Calculated properties

atomic F adsorbed on Pt(111), with a quarter layer of O in fcc hollows (2×2), at an adsorbate coverage of 0.94 per square nanometre by vdW-DF2 (remark: not checked against measurements) → electronic adsorption energy ΔE_ads, exothermic negative -2.90 eV, E_ads (vs. ½ F₂) -1.99 eV
MoF₆ on p(2×2)-O/Ir(111), 0.25 ML O in fcc hollows, molecular adsorption, coverage 0.98 nm⁻² by rev-vdW-DF2 (remark: not checked against measurements; partly dissociated, with a bond stretched by over 18%; a bond of the surface opens) → electronic adsorption energy ΔE_ads, exothermic negative -0.82 eV